First-principles data

In-Ga-Zn oxide (amorphous, 3:1:1 metal atomic ratio), Ga atom (bonded to 4 O; 3.45 Å from the defect) at interstitial H (charge -1; as H on metal; nearest metals Zn at 1.7 Å, In at 1.9 Å, Zn at 2.5 Å, Ga at 3.0 Å and In at 3.1 Å) | r²SCAN (remark: not checked against measurements; a learned potential made the glass; usually not the lowest form at this charge; without the cell's charged background, about 0.2 eV higher per unit of positive charge; with the core hole its sign may differ) | initial-state chemical shift of the Ga 1s binding energy from its mean in the defect-free film -0.23 eV | initial-state ΔBE(Ga 1s) vs. the same atom without the defect -0.34 eV
wurtzite GaN with Lu on 8.33% of the cation sites, (0001) film at -1% biaxial strain, one quasi-random Ga44Lu4N48 cell | LDA (remark: not checked against measurements) | lattice parameter a 3.163 Å | c-axis lattice parameter 5.202 Å
the gas-phase silylation Al(CH3)2Cl + Si2H6 → Al(SiH3)(CH3)2 + SiH3Cl | ωB97M-V//ωB97X-D3(BJ) (remark: not checked against measurements) | ΔrH(298 K) 84.4 kJ mol⁻¹ | ΔGr at 1 bar and 100 °C 79.8 kJ mol⁻¹ | ΔGr at 1 bar and 200 °C 79.1 kJ mol⁻¹ | ΔGr at 1 bar and 300 °C 78.5 kJ mol⁻¹ | ΔGr at 1 bar and 400 °C 78.0 kJ mol⁻¹
freestanding ZrO₂ membrane with (100) faces and 6 cation layers, derived from the polar oIII polymorph (Pca2_1), bulk P along [001], 1 surface oxygen per face per 26 Å² cell replaced, each by 2 chlorine atoms | one-shot HSE06 on r2SCAN+rVV10 orbitals and geometries (remark: this method missed its lab check; the k-mesh can miss a band edge) | ionization energy from the bulk VBM averaged over both surfaces 9.28 eV
methylated a-SiO₂ (SiOCH model) with 2.8 Si-CH₃ and 1.4 OH per nm², dicarbonyl(methylcyclopentadienyl)(nitrosyl)molybdenum adsorbed, surface cell area 1.45 nm² | transition-state theory on HSE06-D3(BJ)//r2SCAN+rVV10 (remark: not checked against measurements; one patch of a glass that a learned potential made; the slab may have a lower form) | Arrhenius E_des for intact molecular desorption at 250 °C 0.81 eV | 150 °C rate constant for desorption as the intact molecule, as log10(k/s⁻¹) 8.9 | 250 °C rate constant for desorption as the intact molecule, as log10(k/s⁻¹) 10.7 | 350 °C rate constant for desorption as the intact molecule, as log10(k/s⁻¹) 12.0 | 450 °C rate constant for desorption as the intact molecule, as log10(k/s⁻¹) 12.9
reaction Mo((CH3)3CNH)N* → Mo((CH3)3CN)N* + H* on Mo/N-terminated β-Mo2N(001) | RPBE//rev-vdW-DF2 (remark: this method puts whole depositions too far uphill; the program warned about an electronic state) | ΔEr (each adsorbed species calculated separately) -0.04 eV
the reaction CCHCHCC* → CHCHC* + C2* on Mo(321) | harmonic transition-state theory on RPBE//rev-vdW-DF2 | log10 kf(200 °C) in s⁻¹ 2.5 | log10 kf(300 °C) in s⁻¹ 4.4 | log10 kf(400 °C) in s⁻¹ 5.7 | log10 of the backward rate constant in site⁻¹ s⁻¹ at 300 °C and unit coverages 0.4
amorphous HfO₂ surface with an OH density of 6.7 nm⁻², reaction O-H* + Hf(NMe2)4 → O-Hf(NMe2)3* + HNMe2 (Hf(NMe2)4 = tetrakis(dimethylamido)hafnium) at a full inhibitor layer of bis(dimethylamino)dimethylsilane (bound by SiMe2(NMe2)2 + H* → SiC4H12N* + C2H7N; 1.7 per nm²), lateral cell area 1.19 nm², under 10 Pa of gas | transition-state theory on rev-vdW-DF2//r2SCAN+rVV10 (remark: not checked against measurements; from a constrained structure, not a true saddle; includes a rearrangement of the surface; one patch of a glass that a learned potential made; the top may be a constrained point on the way into the layer; with estimated vibrations) | log10 of the net rate per site in s⁻¹ at 150 °C, for this reaction in the absence of competing ones -16.3 | log10 of the net rate per site in s⁻¹ at 250 °C, for this reaction in the absence of competing ones -14.6 | log10 of the net rate per site in s⁻¹ at 350 °C, for this reaction in the absence of competing ones -13.5
Ru-for-Ir substitution in amorphous Ir₄₅Ta₅₅, average over sites | r²SCAN (remark: not checked against measurements; a learned potential made the glass; only 2 sites gave a value; sites were chosen for an easy hop of the host's atom) | energy gained on bringing an Ir vacancy from far away to a neighbouring site -0.07 eV | Em into a neighbouring V_Ir 0.93 eV
diamond cubic Si, (Al_Si–V_Si) defect complex, charge 0, spin 1/2, about C2h symmetry, nucleus: Si with 3 Si at 2.36 to 2.40 Å and 1 Al at 2.77 Å, with the most spin, mean of 2 alike | PBEsol on HSE06 geometries (remark: sensitive to the k-mesh; the isotropic part lacks core polarization) | Fermi-contact hyperfine coupling a for silicon-29 -128 MHz | b(²⁹Si) (A∥ = a + 2b) -14.4 MHz
(21-32) boundary between twin-related grains of close-packed hexagonal Os | r2SCAN + Landauer transport (remark: this method missed its lab check) | ASR (area-specific resistance) 1.07 fΩ m² | average reflection probability R 58.3 % | area-normalized Landauer conductance 0.5437 ×10¹⁵ S/m²
solid In(Me)3, molecular crystal, space group P42/n, 8 formula units per primitive cell | r2SCAN+rVV10//rev-vdW-DF2 (remark: the same calculation in rev-vdW-DF2 missed its lab check on differences between like compounds; melting and decomposition are ignored; the crystal has an imaginary mode; a very soft mode may overstate the entropy and pressure) | log10 of the vapor pressure in Pa at -75 °C -4.6 | log10 of the vapor pressure in Pa at -25 °C -0.7 | log10 of the vapor pressure in Pa at 25 °C 1.8 | subl. temp. (VP = 1 mmHg) 305 K
self-trapped holes (a peroxide at charge +2) in amorphous Ga2O3, on atoms within a few Å of an O site at the top of the valence band, originally bonded to Ga at 1.81 Å, Ga at 1.90 Å, Ga at 1.94 Å | HISS (remark: a learned potential made the glass; not checked against measurements, and a related check on crystals missed; one site in one model; includes a lasting rearrangement of the glass) | (+2/0) defect level below the bottom of the conduction band 3.18 eV | (+2/0) defect level above the top of the valence band 1.54 eV
Si–O bond cleavage by aqueous OH⁻ in the low-k organosilicate cluster model Si(OSiH₃)₂(CH₃)-OSiH₃, associative pathway, 3 additional explicit waters, etchant concentration 1 mol/L | PBE0-D3(BJ)/SMD//B3LYP-D4 (remark: this method missed its lab check) | ΔG‡(25 °C, largest rise from reactants or any earlier minimum) 65.1 kJ mol⁻¹ | log10 of the Eyring rate constant per bond (s⁻¹) at 25 °C and 1 M etchant 1.4
2H-WSe₂, S_Se, atoms exchanged with reservoirs of the pure elements | HSE (remark: not checked against measurements) | defect formation energy E^f for a mid-gap Fermi level -0.39 eV | thermodynamically stable charge state at EF = E_VBM + Eg/2 0.00 e | defect formation energy ΔHD,q (q = 0, EF = EV) -0.39 eV
α-Si3N4 (space group P31c), Er on Si's site, on the 6c site with 4 N neighbours at a mean 1.74 Å | HSE (remark: not checked against measurements) | maximum stable charge state 1 e | lower end of the stable charge-state range -1 e
an isolated pair of neutral K and Cd atoms, lowest electronic state found, spin-unrestricted | scalar-relativistic Hartree-Fock (remark: unlike r2SCAN's) | number of excess majority-spin electrons at a distance of 0.45 Å 3 | number of excess majority-spin electrons at a distance of 0.6 Å 3
Ag (space group #225), Ag-site Si at the (111) ISF | r2SCAN (VASP) | relaxation volume far from the fault -2.4 Å^3
H-elimination step cyclo[C(CH₂CH₃)CH₂CH₂CH₂CHCH]* → cyclo[C(CH₂CH₃)CH₂CH₂CHCHCH]* + H* on an Ru(0001) slab | rev-vdW-DF2 (remark: this method missed its lab check) | transition-state energy relative to the adsorbed reactant 0.56 eV
4H-SiC, (As_Si–V_C) defect complex, 4H phase, charge state -1, on the C site coordinated by 4 Si at 1.89 Å and the Si site coordinated by 4 C at 1.89 to 1.90 Å | r²SCAN (remark: such values missed their lab check) | carbon 1s initial-state chemical shift in binding energy, referenced to the perfect lattice and averaged over the 2 atoms in the lower-valued of 2 distinct sets lying 2.5 Å from the centre of the defect 0.03 eV | initial-state C 1s core-level binding energy shift relative to the pristine crystal for an atom 2.5 Å from the defect center (higher value of 2 inequivalent site types at that distance) 0.23 eV | carbon 1s initial-state chemical shift in binding energy, referenced to the perfect lattice and averaged over the 2 atoms in the lower-valued of 2 distinct sets lying 3.1 Å from the centre of the defect -0.42 eV | initial-state ΔEB(C 1s) w.r.t. perfect crystal (avg. of 2 atoms at r = 3.1 Å from defect center, higher-valued of 2 site types at this r) -0.07 eV | initial-state EB(defective) − EB(pristine) for C 1s, averaged over 2 atoms 3.3 Å from the defect center -0.55 eV | initial-state C 1s core-level binding energy shift relative to the pristine crystal for an atom 3.8 Å from the defect center -0.57 eV
H-covered AlN(0001)-2×2 with N adatoms, reaction Al(CH3)3(g) + H* → Al(CH3)2* + CH4(g) (exchange with a surface group; the molecule's C atom bonds to the surface group's H atom, and the rest of the molecule stays on the surface) at a surface N adatom, 1.00 nm² cell | r2SCAN+rVV10 | zero-point correction to the activation barrier (from an intermediate) -0.10 eV | ZPE(TS) − ZPE(separated reactants) 0.06 eV | ZPE correction to the adsorption energy of the unreacted adsorbed state 0.08 eV | ZPE correction to the reaction energy, separated reactants → separated products 0.01 eV
interstitial H at the coincidence interface of NiAl(110) with Ru(0001), one solute atom per 0.93 nm², matched at 8:15 surface cells, rotated by 30°, Ru strained by -0.2% and -2.2% | r²SCAN (remark: this method missed its lab check; an idealized interface, with no sites tried inside the Ru; the conductor would break within itself first) | effect of solute on work of separation, per solute atom, Rice-Wang (positive = cohesion-enhancing, negative = embrittling), Ru-side fracture surface carrying the solute -0.76 eV | areal change in interface separation energy caused by the solute, solute left on the Ru surface -0.13 J/m²
N_O in the W(110)/a-SiO₂/W(110) stack with 1.8 excess O per nm², in amorphous SiO₂, 9.2 Å from the outermost electrode layer at interface 1, site with 2 Si nearest neighbours, areal density 8.8×10¹³ cm⁻² | LAK (remark: one site in one model; unstable Bader basins) | number of electrons the electrode gains from the defect, from Bader analysis -0.40 | Bader charge on N -2.36 e
EtOH adsorbed on bare α-Al2O3(0001), coverage 0.73 per nm², intact | RPA+rSE@PBEsol//r2SCAN+rVV10 | Ead (negative values indicate attraction to the surface) -1.70 eV
gas-phase dissociative electron attachment e⁻ + TaMeCl → TaCl + CH3⁻ | r2SCAN-D4//ωB97X-D3(BJ) (remark: not checked against measurements; includes a large, rough spin-orbit shift; a ground state's spin is unsure) | thermochemical threshold at 0 K 3.32 eV
cubic InP (space group #216), (V_In–V_P) defect complex, charge -2, atom: In with 3 P at 2.61 to 2.67 Å and 1 In at 3.15 Å, 2.1 Å from the defect | PBEsol ΔSCF on r2SCAN geometries (remark: such values missed their lab check, which had only other elements; one k-point can split like atoms by about 0.3 eV) | In 3d binding energy shift with respect to the pristine bulk -0.45 eV
cubic AlAs, Li_Al, net charge -2 e | r²SCAN | direction-independent on-site spring constant k of lithium 4.2 eV/Å²
In-Ga-Zn oxide (amorphous, 2:1:3 metal atomic ratio), Zn atom (neighbours O at 1.93, 1.93, 1.97 and 2.00 Å; nearest metal Zn at 2.82 Å; 3.79 Å from the defect) at interstitial H (charge +1; as a hydroxyl; nearest metals Zn at 2.3 Å, Zn at 2.4 Å, Ga at 2.5 Å, In at 2.9 Å and In at 2.9 Å) | LAK on r2SCAN geometries (remark: such values missed their lab check; a learned potential made the glass) | electric quadrupole interaction constant C_Q(⁶⁷Zn) 13.1 MHz | quadrupolar asymmetry parameter ηQ 0.59
CH₃ adsorbed on the (10-12) facet of NbSi₂ with Si as the terminating layer | rev-vdW-DF2 | ZPE change on adsorption 0.15 eV | Bader net charge Q_ads -0.66 e | adsorption-induced work function shift Δφ for a surface area of 1.53 nm² per adsorbate -0.30 eV | upper end of the adsorbate's harmonic vibrational spectrum 3034 1/cm
dissociative electron attachment to gas-phase SOCl yielding O⁻ and SCl | CCSD(T)//ωB97X-D3(BJ) (remark: not checked against measurements) | thermochemical threshold at 0 K 3.30 eV
gaseous Al(CH3CH2CH2CH2)(CH3)2, 10 Pa diluted in 100 Pa N₂ | unimolecular rate theory on ωB97M(2)//PBE0-D3(BJ) (remark: the same calculation in ωB97M-V missed its lab check on main-group rates) | log10 k_uni (k_uni in s⁻¹, summed over all one-step decomposition channels) at 100 °C -4.6 | log10 k_uni (k_uni in s⁻¹, summed over all one-step decomposition channels) at 200 °C -0.8 | log10 k_uni (k_uni in s⁻¹, summed over all one-step decomposition channels) at 300 °C 1.6 | log10 k_uni (k_uni in s⁻¹, summed over all one-step decomposition channels) at 400 °C 3.4 | temperature at which the overall one-step unimolecular dissociation rate reaches 0.01 s⁻¹ 165 °C
amorphous In-Ga mixed oxide with a molar In-to-Ga ratio of 1:1, Ga atom (with a share of the trapped electrons; neighbours O at 1.84 and 1.86 Å; nearest metal In at 2.76 Å; 2.09 Å from the defect) at an O vacancy holding one H (charge -1; as H on metal; the missing O was bonded to 1 In and 2 Ga; nearest metals Ga at 1.9 Å, Ga at 2.1 Å, In at 2.2 Å, In at 3.5 Å and Ga at 3.7 Å) | r²SCAN (remark: such values missed their lab check; a learned potential made the glass; metals trap two of the electrons, and in HSE06 such forms are almost never as stable as charge +1) | C_Q (e²qQ/h) of ⁷¹Ga 52.8 MHz | quadrupolar asymmetry parameter ηQ 0.31